DFT results

We ran DFT (r2SCAN) on P6_3mc ZnO with a substitutional Ge_Zn concentration of 8.8×10²⁰ cm⁻³ (2.08% of Zn sites) (periodic array of neutral dopants, at the undoped r2SCAN lattice, site symmetry 3m, no spin-orbit coupling) (remark: not checked against measurements) and found that its Fermi level position above the conduction band edge of the undoped host in the rigid-band approximation (RBA) at the same electron count is 1.471 eV and its DOS at the Fermi level in the rigid-band approximation (undoped host, same electron density) is 2.6e+21 per eV per cm³. We ran HSE06 (partly with r2SCAN force constants) + T-matrix on F_O in alpha-gallia (charge +1) (remark: not checked against measurements; the defect's scattering is probably a little low; a charged defect's resonance can depend on the cell's size) and found that its lowest frequency of resonant phonon scattering, identified from phase shifts, sharp or broad is 6.7 THz. We ran transition-state theory on r2SCAN+rVV10 on the reaction Si-CH3 + HBr → Si-Br + CH4 of one molecule with one Si-CH3 bond in porous organosilicate glass (SiCOH) with two methyl groups to three Si (modelled as Si27C18O45H54) (at one 1.84 Å bond picked for a low product, with the attacked Si bonded to 3 O and 1 C, and the leaving C to 3 H and 1 Si at angles of 110°, 111° and 111° to the bond) (remark: not checked against measurements; the glass is a bond-switching model; no tunnelling or back reaction) and found that its common logarithm of the preexponential factor A in s⁻¹ (T = 25 °C, zero-point contribution included) is 11.3, its lg k at 400 °C (rate constant k in s⁻¹, reactant molecule already beside the bond) is -1.0, its log10 of the reaction rate per bond in s⁻¹ at 400 °C, in equilibrium with the gas at 1 bar is -6.0, its common logarithm of the preexponential factor A in s⁻¹ (T = 400 °C, zero-point contribution included) is 11.7, its lg k at 900 °C (rate constant k in s⁻¹, reactant molecule already beside the bond) is 4.5 and its log10 of the reaction rate per bond in s⁻¹ at 900 °C, in equilibrium with the gas at 1 bar is -0.9. When the etch step *Zn + *OH + HF(g) → *Zn-F + H2O(g) (HF turning OH into H2O) on hydroxylated wurtzite ZnO(10-10), with 3.0 terminal OH, 3.0 bridging OH and 3.0 H2O per nm² (1.34 nm² cell) is calculated with r2SCAN+rVV10 (remark: charges from the smooth valence density), the QTAIM charge of the reacting Zn atom in the transition state is 1.32 e, the QTAIM charge of the reacting O atom in the transition state is -1.35 e, the QTAIM charge of the reacting F atom in the transition state is -0.80 e and the QTAIM charge of the reacting H atom in the transition state is 0.69 e. We ran harmonic transition-state theory on RPBE//rev-vdW-DF2 on the reaction CH3CH2OH* → CH2CH2OH* + H* on Ir(111) precovered with 1.9 (Cp) per nm² (1.61 nm² cell) (remark: the layer has a lower arrangement that the search missed; the reactant is unbound in this method, so this means little) and found that its log10(k_f/s⁻¹) at 200 °C is 1.5, its log10(k_f/s⁻¹) at 300 °C is 3.3 and its log10(k_f/s⁻¹) at 400 °C is 4.6. When CH3OH* → CH3O* + H*, Ru(10-15), 2.4 Me-amd nm⁻² precoverage (1.69 nm² cell, Me-amd: N,N'-dimethylacetamidinate) is calculated with optB88-vdW//rev-vdW-DF2 (remark: the same calculation in rev-vdW-DF2 missed its lab check on clean surfaces' barriers), the reaction barrier measured from the adsorbed reactant is 0.66 eV and the reverse activation barrier from the separately adsorbed products is 1.02 eV. When a Zn atom (bonded to 4 O; 3.41 Å from the defect) at an O vacancy holding one H (charge -1; as H on metal; the missing O was bonded to 2 Ga and 2 Zn; nearest metals Ga at 1.6 Å, Ga at 2.1 Å, Zn at 2.4 Å, Zn at 3.3 Å and Zn at 3.4 Å) in a-Ga-Zn-O (cation ratio Ga:Zn = 2:1) is calculated with DFT (r2SCAN) (remark: such values missed their lab check; a learned potential made the glass; metals trap two of the electrons; includes a lasting rearrangement of the glass), the ⁶⁷Zn quadrupolar coupling constant C_Q is 18.5 MHz and the quadrupole asymmetry parameter η is 0.61. When a free-standing (111) film of 6 cation layers cut from polar orthorhombic (Pca21) HfO2 (polar axis c, with 1 × (OH⁻ added on the positive face and H⁺ added on the negative face), doped with 2 N for O and 1 O vacancy per 45 Å² cell, dopants in the outermost cation layer at the polarization's positive face) is calculated with r2SCAN+rVV10 (remark: not checked against measurements; includes a lasting rearrangement of the host), the average number of cation neighbors of N is 3, the avg. bond length (N) is 2.110 Å, the average atoms-in-molecules (AIM) charge on nitrogen is -1.72 e, the mean number of cations bound to NH is 3, the mean bond length of NH is 2.30 Å and the mean Bader charge of NH is -1.26 e. We ran r2SCAN-D4//ωB97X-D3(BJ) on the reactant complex of the gas-phase protolysis InF3 + CH3C(O)OH → In(CH3C(O)O)F2 + HF (singlet) (remark: not checked against measurements) and found that its ΔH_298 with respect to the isolated reactants is -157.1 kJ/mol. When the metal atom (of those within 4 Å) whose 1s level changes most at interstitial H (charge +1) in amorphous InGaZnO4 (cooled at 270 K/ps) is calculated with DFT (r2SCAN) (remark: such values missed their lab check; a learned potential made the glass; some sites include a lasting rearrangement of the glass), the absolute ⁶⁷Zn C_Q (mean of 13 sites where that metal is Zn) is 33.5 MHz, the ⁶⁷Zn C_Q magnitude (min of 13 Zn sites) is 16.1 MHz, the ⁶⁷Zn C_Q magnitude (max of 13 Zn sites) is 52.2 MHz, the 1σ variation over 13 Zn sites in the unsigned ⁶⁷Zn NMR quadrupolar coupling C_Q is 12.2 MHz and the mean ⁶⁷Zn abs(C_Q), 8 sites bonded to 4 O is 28.2 MHz. When a free-standing (111) slab of polar orthorhombic (Pca21) HfO2 with 6 cation layers (polar axis c, 1×2 cell, with 2 × (OH⁻ added on the positive face and H⁺ added on the negative face), doped with 2 Al for Hf and 1 O vacancy per 90 Å² cell, dopants in the middle layers) is calculated with PBEsol on r2SCAN+rVV10 geometries (remark: not checked against measurements), the dopant solution energy with corundum Al2O3 and monoclinic HfO2 as reservoirs is 1.496 eV per Al. When V_O near the interfaces of a Hf0.5Zr0.5O2/SiO2 bilayer on Si(001) (2.1 Å into the amorphous SiO2 from interface 2, the first interface of SiO2 with Hf0.5Zr0.5O2, at a site bonded to 2 Si, Fermi level at the VBM of Si, against O2 molecules) is calculated with HISS (remark: one site in one model; not checked against measurements), the formation energy of the defect with charge q = 0 is 5.53 eV.